Relaxed structures from a DFT study of an N vacancy near the interface of Si3N4 on GaN(1-100)

They can include metastable forms and reference structures, such as a clean host or a free molecule. Learned potentials proposed many of the starting structures, and made any amorphous part.

A periodic cell (Ga80H18N149Si50, charge +2, net moment 1 μB), relaxed in r2SCAN:
297
Lattice="12.7344 0 0 0 10.3688 0 -0.7444 -0.0573 24.4299" pbc="T T T"
H 7.728 9.913 0.002
Ga 4.692 2.377 0.514
Ga 10.951 2.44 0.54
Ga 7.791 2.58 0.488
N 4.558 4.425 0.602
N 1.435 9.597 0.602
Ga 1.478 2.49 0.692
N 1.335 4.54 0.673
N 10.846 4.457 0.721
N 7.689 4.604 0.699
N 10.852 9.693 0.687
N 4.754 9.65 0.85
Ga 1.298 7.683 0.916
Ga 4.564 7.704 0.898
Ga 10.848 7.728 0.93
Ga 7.728 7.719 0.985
N 7.783 9.65 0.985
N 9.35 1.949 1.545
Ga 12.545 10.325 1.533
N 3.103 1.895 1.621
N 12.552 1.91 1.558
N 6.267 1.969 1.605
Ga 2.948 5.11 1.636
Ga 6.134 5.117 1.739
Ga 9.301 5.13 1.742
Ga 12.465 5.123 1.683
N 2.934 7.064 1.736
Ga 3.045 10.306 1.659
Ga 6.233 0.03 1.816
Ga 9.368 0.01 1.752
N 6.106 7.048 1.824
N 12.441 7.086 1.818
N 9.3 7.067 1.87
N 12.536 9.701 3.414
Ga 3.029 2.535 3.477
Ga 9.349 2.546 3.463
Ga 12.53 2.528 3.451
Ga 6.192 2.552 3.489
N 2.975 4.49 3.465
N 6.139 4.491 3.534
N 9.316 4.486 3.54
N 12.504 4.481 3.497
N 2.986 9.676 3.477
Ga 2.953 7.717 3.576
Ga 6.132 7.737 3.628
Ga 12.492 7.743 3.612
N 6.175 9.695 3.595
N 9.365 9.702 3.554
Ga 9.323 7.741 3.653
N 1.404 1.913 4.375
N 4.6 1.912 4.423
N 7.774 1.918 4.421
N 10.946 1.913 4.393
Ga 1.373 5.126 4.424
Ga 1.382 10.33 4.391
Ga 10.973 10.333 4.432
Ga 4.543 5.138 4.458
Ga 7.734 5.143 4.48
Ga 10.922 5.13 4.464
N 1.363 7.083 4.471
N 4.532 7.089 4.494
N 7.721 7.092 4.519
N 10.918 7.085 4.521
Ga 4.561 10.332 4.459
Ga 7.774 10.339 4.484
Ga 1.391 2.545 6.25
N 1.38 9.687 6.228
Ga 10.942 2.542 6.268
Ga 4.579 2.556 6.281
Ga 7.758 2.554 6.286
N 1.384 4.497 6.26
N 4.557 4.506 6.284
N 7.731 4.501 6.297
N 10.919 4.492 6.291
Ga 1.369 7.729 6.306
Ga 4.546 7.74 6.328
Ga 7.727 7.737 6.346
Ga 10.915 7.727 6.343
N 4.55 9.693 6.276
N 7.759 9.69 6.289
N 10.959 9.685 6.262
N -0.193 1.905 7.191
N 2.978 1.921 7.19
N 6.164 1.928 7.216
N 9.354 1.91 7.199
Ga -0.212 5.124 7.203
Ga 2.968 5.143 7.215
Ga 6.145 5.149 7.233
Ga 9.321 5.131 7.231
N -0.218 7.079 7.216
N 2.954 7.096 7.221
N 6.133 7.102 7.244
N 9.315 7.083 7.24
Ga -0.189 10.32 7.194
Ga 2.954 10.335 7.185
Ga 6.155 10.343 7.174
Ga 9.361 10.326 7.179
Ga 2.984 2.575 9.04
N -0.209 4.477 9.035
Ga -0.241 7.717 9.043
Ga 2.954 7.748 9.047
N -0.18 9.672 9.027
N 2.961 9.702 9.013
N 6.154 9.715 8.981
N 9.347 9.671 8.986
Ga -0.19 2.527 9.054
Ga 9.349 2.544 9.056
Ga 6.167 2.584 9.075
N 2.986 4.522 9.057
N 6.148 4.526 9.067
N 9.296 4.491 9.066
Ga 9.288 7.718 9.076
Ga 6.135 7.762 9.077
Ga 4.568 0.026 9.873
Ga 10.912 5.089 9.95
N 10.892 7.041 9.938
N 1.353 7.085 9.944
Ga 7.76 10.344 9.876
Ga 10.937 10.283 9.911
N 1.42 1.902 9.995
N 7.765 1.938 10.002
N 10.951 1.868 9.973
N 4.556 1.985 10.012
Ga 1.379 5.127 9.962
Ga 4.578 5.169 10.017
Ga 7.712 5.15 10.044
N 4.536 7.12 9.982
N 7.697 7.1 10.038
Ga 1.398 10.317 9.995
N 7.758 9.682 11.645
N 4.614 9.776 11.647
Ga 1.294 7.736 11.743
N 10.945 9.585 11.694
Ga 1.456 2.523 11.834
Ga 10.973 2.456 11.825
N 10.897 4.399 11.756
N 1.405 4.468 11.788
Ga 10.828 7.644 11.757
Ga 4.487 7.819 11.778
Ga 7.798 2.596 11.861
Ga 4.568 2.672 11.871
N 7.657 4.549 11.91
N 4.607 4.619 11.889
Ga 7.648 7.76 11.892
N 1.43 9.692 11.859
Ga 6.226 0.052 12.542
N -0.304 6.966 12.632
Ga 9.358 10.149 12.623
N 6.173 1.972 12.651
Ga -0.238 4.968 12.7
N 2.851 7.107 12.707
N 9.382 1.739 12.798
N -0.097 1.852 12.757
Ga 9.331 4.965 12.787
Ga 2.939 5.173 12.76
N 9.264 6.948 12.774
Ga -0.232 10.246 12.751
Ga 3.137 10.337 12.765
N 5.998 7.372 12.943
N 3.034 1.932 12.985
Ga 6.12 5.303 13.037
H 6.166 2.147 13.658
H 11.954 9.896 14.139
Si 2.665 7.994 14.223
N 3.838 9.178 14.158
N 8.966 9.219 14.223
N -0.319 4.053 14.347
Si -0.306 7.437 14.292
N 9.288 3.894 14.38
N 3.158 4.359 14.422
Si 9.274 7.56 14.444
Si 5.453 8.566 14.353
N 6.365 9.984 14.376
Si 9.578 2.204 14.511
Si -0.115 2.391 14.455
Si 2.911 2.671 14.639
N 1.052 8.468 14.617
N 6.012 5.01 15.007
N 10.876 7.523 14.966
N 11.163 1.791 15.141
Si 7.868 10.059 15.189
N 1.399 2.166 15.401
N 0.275 6.306 15.424
H 11.166 0.854 15.527
Si 4.465 4.439 15.524
N 8.419 6.342 15.516
N 8.57 1.251 15.64
N 2.867 7.159 15.692
N 4.273 2.667 15.814
Si -0.372 4.841 15.833
N 5.578 7.591 15.765
Si 9.167 4.7 15.857
Si 6.756 6.317 16.031
H 10.934 7.298 15.951
Si 1.264 7.462 16.085
H 7.321 3.523 16.408
N 10.77 4.859 16.519
N 7.678 9.077 16.563
Si 4.189 7.141 16.678
H 6.707 8.808 16.69
N 2.231 0.144 16.911
N 8.219 3.587 16.893
N 4.246 5.393 16.998
Si 1.612 1.793 17.13
H 1.583 4.906 17.091
N 0.646 4.535 17.22
Si 8.632 1.912 17.294
Si 4.416 2.247 17.464
N 0.789 8.05 17.568
H 9.9 9.799 17.599
Si 1.027 9.747 17.834
N 6.583 6.278 17.948
N 12.039 9.986 17.945
N 4.781 0.615 18.042
Si 8.523 9.496 17.955
Si 10.856 5.366 18.115
N 3.85 8.134 18.073
Si 3.43 9.865 18.096
N 2.853 2.543 18.153
N 7.733 0.694 18.339
N 0.236 2.044 18.276
N 10.087 2.151 18.282
N 5.562 3.307 18.302
Si 5.337 5.117 18.257
N 10.896 7.062 18.292
Si 12.067 8.243 18.45
Si 11.492 1.095 18.694
Si 0.36 3.749 18.698
H 2.318 6.256 18.803
Si 6.205 0.289 19.042
N 9.322 5.159 18.975
N 8.455 8.109 18.982
N 2.073 9.858 19.248
N 11.575 4.253 19.255
Si 6.863 7.536 19.296
Si 9.948 3.553 19.404
Si 9.537 6.87 19.375
Si 3.402 7.04 19.378
N 6.033 9.024 19.467
Si 2.756 2.946 19.847
N 4.7 5.886 19.757
Si 5.676 2.769 19.946
N 1.603 4.267 19.875
H 7.369 4.413 19.913
N -0.178 8.381 20.075
H 5.302 8.958 20.171
N 11.077 0.53 20.371
H 1.969 0.894 20.503
N 5.963 1.21 20.527
Si 1.453 8.9 20.496
N 4.247 3.41 20.629
N 6.803 3.962 20.646
N 2.825 7.833 20.798
N 2.066 1.819 20.901
N 9.412 2.868 20.932
H -0.609 3.307 20.914
N 9.959 6.9 21.005
N 6.885 7.177 21.026
Si 5.11 4.84 21.068
H 10.673 6.192 21.2
Si 11.872 9.549 21.162
H 7.498 6.404 21.277
Si 1.823 5.018 21.39
Si 10.618 1.756 21.578
N -0.62 2.592 21.639
N 0.714 9.78 21.8
Si 8.01 3.265 21.91
Si 1.012 2.305 22.142
Si 5.871 1.028 22.321
N 1.294 6.369 22.318
Si 9.797 7.85 22.382
Si 6.936 8.281 22.448
H 11.635 3.923 22.46
Si 2.628 7.541 22.494
N 10.982 9.091 22.521
N 1.434 3.925 22.617
N 8.514 9.039 22.643
N 5.473 4.864 22.731
N 5.734 9.593 22.658
N 8.429 4.656 22.843
N 7.098 2.138 22.911
N 11.533 4.879 22.855
N 2.704 9.184 23.119
N 10.126 1.344 23.198
N 4.441 1.266 23.342
Si 0.416 5.184 23.434
Si 9.831 10.039 23.392
Si 1.222 10.088 23.387
Si 4.001 5.18 23.523
Si 4.199 9.939 23.547
N 1.044 1.395 23.561
Si 9.998 5.177 23.564
Si 6.975 5.365 23.56
N 3.685 6.815 23.597
N 9.914 6.835 23.719
N 6.866 7.049 23.658
H 0.115 6.759 24.059

A periodic cell (Ga80H18N149Si50, charge +2, net moment 1 μB), relaxed in r2SCAN:
297
Lattice="12.7344 0 0 0 10.3688 0 -0.7444 -0.0573 24.4299" pbc="T T T"
Ga 7.797 2.549 0.447
Ga 4.695 2.347 0.509
Ga 10.96 2.414 0.512
N 4.568 4.4 0.628
N 1.327 4.521 0.646
N 7.673 4.576 0.649
N 1.444 9.593 0.612
Ga 1.495 2.46 0.677
N 10.882 4.437 0.667
N 10.848 9.669 0.686
N 4.754 9.632 0.85
Ga 1.307 7.672 0.895
Ga 4.554 7.69 0.903
Ga 7.722 7.68 0.939
Ga 10.841 7.706 0.904
N 7.783 9.618 0.969
N 9.356 1.932 1.533
N 12.562 1.893 1.546
Ga 12.546 10.307 1.517
N 3.112 1.883 1.635
N 6.278 1.945 1.599
Ga 2.943 5.097 1.629
Ga 6.15 5.095 1.73
Ga 9.303 5.103 1.682
Ga 12.47 5.115 1.657
Ga 3.047 10.295 1.657
Ga 9.364 10.359 1.735
Ga 6.239 0.006 1.802
N 2.931 7.047 1.753
N 6.106 7.026 1.814
N 9.29 7.039 1.846
N 12.436 7.071 1.796
Ga 9.351 2.528 3.436
Ga 12.535 2.513 3.43
N 12.537 9.685 3.407
Ga 3.033 2.521 3.474
Ga 6.198 2.531 3.472
N 2.972 4.476 3.462
N 6.145 4.472 3.529
N 9.32 4.47 3.499
N 12.507 4.467 3.477
N 2.989 9.662 3.481
N 9.365 9.682 3.543
Ga 2.951 7.703 3.574
Ga 6.135 7.719 3.61
Ga 9.32 7.719 3.623
Ga 12.49 7.727 3.587
N 6.178 9.677 3.59
N 1.404 1.9 4.373
N 4.607 1.898 4.423
N 7.781 1.902 4.414
N 10.949 1.899 4.381
Ga 1.369 5.113 4.409
Ga 4.546 5.124 4.441
Ga 10.921 5.115 4.432
Ga 1.381 10.316 4.379
Ga 4.565 10.317 4.448
Ga 10.973 10.318 4.413
Ga 7.743 5.125 4.455
N 1.357 7.069 4.467
N 4.536 7.074 4.491
N 7.723 7.074 4.509
N 10.915 7.069 4.504
Ga 7.777 10.322 4.47
Ga 1.39 2.534 6.237
Ga 10.943 2.53 6.248
N 1.379 9.676 6.225
Ga 4.582 2.544 6.269
Ga 7.762 2.54 6.268
N 1.382 4.486 6.253
N 4.558 4.494 6.276
N 7.736 4.488 6.282
N 10.919 4.48 6.272
Ga 1.365 7.718 6.292
Ga 4.547 7.727 6.315
Ga 7.729 7.723 6.326
Ga 10.915 7.714 6.32
N 4.552 9.681 6.273
N 7.761 9.676 6.283
N 10.96 9.672 6.252
N -0.194 1.896 7.187
N 2.979 1.911 7.185
N 6.169 1.916 7.211
N 9.357 1.899 7.193
Ga -0.215 5.114 7.185
Ga 2.967 5.132 7.199
Ga 6.148 5.135 7.212
Ga 9.324 5.118 7.211
N 2.952 7.085 7.213
N 6.136 7.089 7.235
N 9.316 7.071 7.23
N 12.512 7.069 7.21
Ga -0.19 10.311 7.181
Ga 2.954 10.325 7.17
Ga 6.158 10.331 7.161
Ga 9.365 10.315 7.162
Ga -0.189 2.522 9.042
Ga 9.351 2.535 9.042
Ga 2.983 2.568 9.027
N -0.212 4.473 9.027
N 2.984 4.516 9.05
Ga -0.242 7.711 9.03
Ga 2.949 7.74 9.032
N -0.18 9.667 9.025
N 2.959 9.695 9.007
N 6.156 9.705 8.977
N 9.353 9.662 8.978
Ga 6.167 2.573 9.061
N 6.148 4.515 9.055
N 9.298 4.482 9.056
Ga 6.133 7.75 9.058
Ga 9.291 7.708 9.055
Ga 4.565 0.019 9.855
Ga 10.912 5.083 9.938
N 10.888 7.037 9.934
N 1.348 7.083 9.942
Ga 7.766 10.334 9.854
Ga 10.94 10.28 9.9
N 1.42 1.901 9.992
N 7.767 1.926 10
N 10.95 1.864 9.973
N 4.557 1.976 10.007
Ga 1.377 5.123 9.951
Ga 7.712 5.134 10.025
Ga 4.577 5.158 10.002
N 4.534 7.11 9.97
N 7.698 7.086 10.025
Ga 1.399 10.317 9.983
N 7.768 9.665 11.635
N 4.612 9.766 11.635
Ga 10.822 7.646 11.743
Ga 1.29 7.74 11.736
N 10.944 9.587 11.698
Ga 1.459 2.532 11.827
Ga 10.979 2.463 11.818
N 10.898 4.404 11.754
N 1.402 4.478 11.784
Ga 4.475 7.808 11.757
Ga 7.794 2.59 11.851
Ga 4.561 2.666 11.862
N 7.654 4.54 11.901
N 4.606 4.613 11.88
Ga 7.638 7.736 11.859
N 1.431 9.696 11.854
Ga 6.223 0.046 12.493
N 6.17 1.956 12.649
N -0.325 6.981 12.638
Ga 9.359 10.169 12.589
Ga -0.237 4.978 12.705
N 2.847 7.115 12.705
Ga -0.22 10.274 12.743
N 9.381 1.738 12.806
N -0.097 1.876 12.754
Ga 9.326 4.94 12.777
Ga 2.94 5.174 12.757
N 9.259 6.934 12.782
Ga 3.139 10.337 12.757
N 5.995 7.356 12.924
N 3.036 1.929 12.98
Ga 6.115 5.278 13.037
H 6.161 2.14 13.655
H 11.973 9.95 14.137
Si 2.666 8.001 14.225
N 3.867 9.172 14.155
N 8.89 9.198 14.212
Si -0.324 7.508 14.276
Si 5.462 8.503 14.321
N 6.443 9.905 14.312
N 9.277 3.894 14.38
N -0.307 4.082 14.357
N 3.162 4.361 14.415
Si 9.23 7.496 14.444
Si 9.587 2.211 14.521
Si -0.104 2.418 14.457
Si 2.915 2.673 14.643
N 1.054 8.489 14.607
N 10.836 7.76 14.942
N 6.013 5 15.001
N 11.172 1.815 15.14
Si 7.859 10.104 15.255
N 1.398 2.176 15.39
N 0.161 6.372 15.433
Si 4.464 4.434 15.528
N 8.402 6.338 15.521
H 11.189 0.912 15.599
N 8.6 1.25 15.667
N 2.834 7.139 15.68
N 4.282 2.667 15.807
N 5.568 7.578 15.753
Si 9.159 4.685 15.871
Si -0.391 4.862 15.854
H 10.898 7.772 15.959
Si 6.73 6.293 16.058
Si 1.234 7.473 16.084
H 7.308 3.505 16.425
N 10.748 4.872 16.515
N 7.655 9.114 16.592
Si 4.166 7.132 16.671
H 6.705 8.767 16.684
N 2.201 0.147 16.899
N 8.213 3.583 16.893
N 4.244 5.395 16.989
Si 1.594 1.801 17.128
H 1.586 4.893 17.084
N 0.636 4.56 17.229
Si 8.647 1.934 17.364
Si 4.419 2.266 17.476
N 0.753 8.066 17.554
H 9.872 9.827 17.625
Si 1.008 9.756 17.836
N 6.558 6.279 17.937
N 4.77 0.623 18.017
N 3.827 8.147 18.04
Si 8.497 9.524 17.999
N 12.022 10.004 17.957
N 2.839 2.536 18.116
Si 10.834 5.392 18.114
Si 3.415 9.879 18.079
N 0.234 2.068 18.279
N 10.102 2.176 18.324
N 5.552 3.331 18.311
Si 5.314 5.113 18.288
N 10.858 7.095 18.271
N 7.718 0.724 18.361
Si 12.041 8.26 18.457
Si 11.511 1.119 18.736
Si 0.366 3.78 18.747
H 2.242 6.306 18.786
N 9.313 5.169 18.984
N 8.421 8.108 18.958
Si 6.169 0.327 19.062
N 2.057 9.842 19.236
N 11.586 4.325 19.253
Si 3.355 7.064 19.347
Si 6.833 7.545 19.277
Si 9.503 6.876 19.38
N 6.018 9.047 19.442
Si 10.008 3.586 19.478
N 4.637 5.906 19.728
Si 2.732 2.879 19.816
N 1.63 4.237 19.886
H 7.532 4.326 19.879
Si 5.738 2.851 19.997
N -0.19 8.369 20.083
H 5.318 8.972 20.177
N 11.13 0.541 20.402
H 1.933 0.839 20.489
N 5.907 1.223 20.53
Si 1.45 8.891 20.503
N 4.216 3.345 20.573
N 7.022 3.791 20.582
N 2.817 7.836 20.796
N 2.078 1.754 20.887
H 11.116 6.939 20.885
N 9.541 2.885 20.997
N 10.097 7.002 20.953
N 6.909 7.197 20.985
Si 4.415 4.922 21.146
H 6.833 6.226 21.245
Si 11.873 9.546 21.187
Si 1.992 4.995 21.401
Si 10.719 1.774 21.616
N -0.544 2.584 21.668
N 0.716 9.746 21.82
Si 8.058 3.219 21.868
H 11.549 5.351 21.876
H 11.949 3.513 22.03
Si 1.071 2.296 22.142
Si 5.87 1.02 22.305
N 1.294 6.324 22.285
Si 9.766 7.848 22.371
Si 6.924 8.259 22.425
Si 2.6 7.513 22.491
N 10.975 9.072 22.537
N 1.54 3.903 22.642
N 5.404 4.846 22.627
N 8.494 9.034 22.632
N 5.73 9.577 22.65
N 8.433 4.622 22.826
N 11.567 4.954 22.814
N 7.121 2.103 22.899
N 2.712 9.151 23.125
N 10.136 1.325 23.214
N 4.449 1.248 23.348
Si 0.487 5.132 23.398
Si 9.823 10.03 23.39
Si 1.249 10.072 23.396
Si 9.978 5.165 23.522
Si 6.943 5.313 23.477
Si 4.205 9.921 23.538
N 1.152 1.376 23.57
Si 4.031 5.17 23.574
N 3.631 6.778 23.622
N 6.815 7.006 23.614
N 9.827 6.82 23.699
H 0.204 6.794 24.032
H 6.978 9.834 24.418

A periodic cell (Ga80H18N149Si50, charge -1), relaxed in r2SCAN:
297
Lattice="12.7344 0 0 0 10.3688 0 -0.7444 -0.0573 24.4299" pbc="T T T"
H 7.781 9.897 0.019
Ga 11.014 2.441 0.537
Ga 4.761 2.455 0.464
Ga 7.864 2.6 0.461
N 4.647 4.468 0.553
N 1.478 9.628 0.621
Ga 1.548 2.517 0.673
N 1.418 4.558 0.651
N 10.899 9.68 0.7
N 10.962 4.453 0.772
N 7.867 4.59 0.829
Ga 4.652 7.683 0.838
Ga 1.366 7.693 0.887
Ga 10.923 7.717 0.936
N 4.798 9.65 0.87
Ga 7.805 7.7 0.992
N 7.839 9.642 1.006
Ga 12.595 10.334 1.522
N 3.165 1.913 1.614
N 9.421 1.941 1.566
N 12.619 1.917 1.566
N 6.325 1.977 1.593
Ga 3.069 5.121 1.554
Ga 3.103 10.323 1.64
Ga 6.2 5.099 1.671
Ga 12.57 5.134 1.673
N 3.007 7.08 1.719
Ga 6.28 0.043 1.796
Ga 9.422 0.009 1.752
Ga 9.422 5.13 1.795
N 6.176 7.044 1.827
N 12.516 7.094 1.839
N 9.385 7.074 1.905
Ga 12.584 2.54 3.437
Ga 3.082 2.556 3.446
N 3.031 4.51 3.442
N 12.578 9.713 3.427
Ga 6.242 2.568 3.454
Ga 9.403 2.552 3.453
N 6.192 4.504 3.525
N 12.571 4.492 3.509
Ga 3.01 7.724 3.539
N 3.029 9.689 3.478
N 9.395 4.487 3.601
Ga 6.182 7.74 3.601
Ga 12.549 7.753 3.61
N 6.218 9.704 3.595
N 9.411 9.712 3.574
Ga 9.38 7.752 3.662
N 1.457 1.926 4.378
N 4.648 1.925 4.418
N 7.819 1.928 4.42
N 11.002 1.923 4.404
Ga 1.442 5.138 4.402
Ga 4.597 5.147 4.423
Ga 1.429 10.342 4.378
Ga 4.603 10.344 4.439
Ga 11.019 10.345 4.431
Ga 7.778 5.149 4.46
Ga 10.993 5.14 4.475
N 1.425 7.096 4.474
N 4.581 7.101 4.492
N 7.768 7.101 4.525
N 10.977 7.095 4.541
Ga 7.811 10.35 4.474
Ga 1.426 2.557 6.235
N 1.408 9.699 6.231
Ga 4.611 2.569 6.259
Ga 7.787 2.567 6.268
Ga 10.976 2.553 6.261
N 1.42 4.51 6.26
N 4.588 4.519 6.275
N 7.759 4.513 6.298
N 10.96 4.501 6.312
Ga 1.407 7.74 6.293
Ga 4.578 7.75 6.309
Ga 7.755 7.747 6.335
Ga 10.951 7.739 6.345
N 4.577 9.706 6.273
N 7.785 9.701 6.292
N 10.987 9.696 6.274
Ga 6.18 -0.015 7.165
N -0.158 1.916 7.194
N 3.011 1.932 7.188
N 6.193 1.94 7.213
N 9.382 1.922 7.197
Ga -0.173 5.134 7.2
Ga 9.347 5.141 7.22
Ga 3.002 5.153 7.203
Ga 6.171 5.159 7.219
N -0.181 7.09 7.221
N 2.988 7.107 7.221
N 6.161 7.113 7.244
N 9.343 7.094 7.241
Ga -0.16 10.331 7.192
Ga 2.982 10.346 7.174
Ga 9.385 10.337 7.175
Ga 2.999 2.583 9.031
Ga 9.358 2.552 9.047
N -0.197 4.485 9.038
Ga -0.228 7.725 9.04
Ga 2.967 7.756 9.04
N -0.173 9.68 9.031
N 2.971 9.712 9.011
N 6.163 9.725 8.979
N 9.354 9.68 8.988
Ga -0.177 2.534 9.05
Ga 6.179 2.593 9.064
N 2.998 4.532 9.055
N 6.155 4.536 9.061
N 9.3 4.5 9.06
Ga 9.295 7.726 9.069
Ga 6.145 7.77 9.07
Ga 4.577 0.034 9.87
Ga 7.765 -0.017 9.878
Ga 10.915 5.095 9.94
N 10.898 7.048 9.93
N 1.365 7.092 9.94
Ga 10.942 10.287 9.915
N 1.433 1.908 9.99
N 7.773 1.946 9.999
N 10.957 1.873 9.966
N 4.569 1.993 10.009
Ga 1.39 5.133 9.96
Ga 4.588 5.176 10.017
Ga 7.716 5.157 10.041
N 4.546 7.128 9.98
N 7.704 7.108 10.036
Ga 1.406 10.324 9.991
N 7.747 9.684 11.646
N 4.605 9.781 11.643
N 10.875 4.399 11.739
Ga 1.281 7.738 11.74
N 10.93 9.583 11.698
Ga 1.451 2.524 11.831
Ga 10.956 2.456 11.821
N 1.394 4.469 11.782
Ga 10.806 7.643 11.751
Ga 4.475 7.823 11.779
Ga 7.791 2.6 11.861
Ga 4.561 2.677 11.871
N 4.598 4.624 11.887
N 7.64 4.552 11.903
Ga 7.632 7.76 11.895
N 1.419 9.695 11.852
Ga 6.214 0.05 12.549
N -0.328 6.958 12.604
Ga 9.343 10.143 12.64
N -0.116 1.852 12.73
N 6.166 1.972 12.651
Ga -0.257 4.961 12.684
N 2.837 7.108 12.696
Ga 3.124 -0.028 12.761
N 9.365 1.733 12.793
Ga 9.313 4.959 12.785
Ga 2.927 5.175 12.761
N 9.244 6.944 12.77
Ga -0.242 10.247 12.754
N 5.981 7.375 12.939
N 3.028 1.934 12.97
Ga 6.101 5.308 13.063
H 6.16 2.152 13.657
N 3.802 9.176 14.144
H 11.947 9.931 14.147
Si 2.628 7.991 14.22
N 8.92 9.203 14.229
N -0.413 4.039 14.31
Si -0.338 7.413 14.27
Si -0.151 2.387 14.432
N 9.219 3.88 14.366
N 3.131 4.357 14.412
Si 5.415 8.566 14.363
N 6.332 9.98 14.378
Si 9.535 2.195 14.519
Si 9.233 7.545 14.452
Si 2.889 2.671 14.641
N 1.009 8.445 14.589
N 10.845 7.517 14.945
N 5.971 5.017 15.014
N 11.128 1.785 15.12
Si 7.832 10.046 15.209
N 1.36 2.147 15.341
N 0.243 6.265 15.37
Si 4.427 4.441 15.54
N 8.354 6.341 15.506
H 11.133 0.88 15.577
N 8.529 1.237 15.638
N 2.82 7.145 15.67
N 4.239 2.673 15.818
Si 9.082 4.687 15.847
Si -0.467 4.83 15.804
N 5.515 7.59 15.758
H 10.915 7.34 15.941
Si 6.696 6.332 16.078
Si 1.213 7.422 16.07
H 7.224 3.529 16.447
N 10.678 4.877 16.488
N 7.624 9.06 16.578
Si 4.13 7.13 16.685
H 6.64 8.845 16.712
N 2.128 0.079 16.844
N 8.149 3.57 16.876
H 1.49 4.792 17.048
N 4.188 5.392 16.992
Si 1.526 1.722 17.072
N 0.536 4.461 17.15
Si 8.546 1.893 17.316
Si 4.347 2.272 17.498
N 0.693 7.992 17.534
H 9.797 9.791 17.661
Si 0.941 9.694 17.813
N 11.941 9.904 17.927
N 4.69 0.627 18.035
N 6.492 6.295 17.952
N 3.759 8.134 18.042
Si 8.419 9.489 18.012
N 0.108 1.95 18.15
N 2.733 2.494 18.074
Si 10.733 5.343 18.11
Si 3.342 9.866 18.064
N 7.62 0.692 18.337
N 9.995 2.094 18.281
N 5.472 3.343 18.341
Si 5.243 5.128 18.315
N 10.801 7.035 18.319
Si 12.002 8.187 18.479
Si 0.208 3.638 18.604
Si 11.403 1.015 18.679
H 2.124 6.318 18.891
N 9.226 5.135 18.984
N 8.358 8.098 19.033
Si 6.087 0.342 19.09
N 11.457 4.193 19.172
N 1.992 9.839 19.187
Si 9.866 3.506 19.424
Si 9.433 6.837 19.423
Si 3.287 7.076 19.381
Si 6.75 7.541 19.351
N 5.946 9.059 19.469
N 4.564 5.928 19.725
Si 2.591 2.842 19.781
N 1.337 4.047 19.801
H 7.455 4.38 19.944
Si 5.642 2.905 20.06
N -0.183 8.361 20.079
H 5.244 8.978 20.203
N 11.058 0.484 20.373
N 4.069 3.361 20.53
Si 1.444 8.951 20.511
N 5.825 1.249 20.562
N 7.009 3.742 20.598
N 2.831 7.933 20.809
N 2.033 1.707 20.909
H -0.597 3.291 20.896
N 9.484 2.831 20.97
N 9.95 6.879 21.019
Si 3.922 4.97 21.075
N 6.789 7.188 21.055
Si 1.728 5.068 21.198
H 10.679 6.181 21.188
Si 11.863 9.513 21.177
H 2.771 1.121 21.282
H 6.467 6.277 21.37
Si 10.661 1.734 21.586
N -0.593 2.564 21.606
N 0.688 9.761 21.832
Si 8.037 3.235 21.911
Si 1.028 2.348 22.126
Si 5.901 1.022 22.339
N 1.284 6.402 22.312
H 11.681 3.926 22.442
Si 9.793 7.808 22.408
N 1.427 3.97 22.518
Si 2.659 7.517 22.5
Si 6.947 8.241 22.482
N 10.985 9.046 22.535
N 8.528 9.019 22.649
N 5.766 9.587 22.713
N 7.197 2.036 22.936
N 5.802 4.639 22.922
N 8.574 4.555 22.92
N 11.593 4.868 22.864
N 2.718 9.193 23.144
N 10.207 1.311 23.221
N 4.448 1.265 23.34
Si 4.295 5.184 23.322
Si 0.5 5.172 23.371
Si 9.855 10.015 23.392
Si 1.246 10.104 23.387
N 1.097 1.424 23.548
N 3.829 6.845 23.549
Si 10.077 5.138 23.588
Si 7.128 5.298 23.624
Si 4.225 9.933 23.563
N 9.969 6.804 23.747
N 6.992 7.014 23.689
H 0.164 6.832 24.05
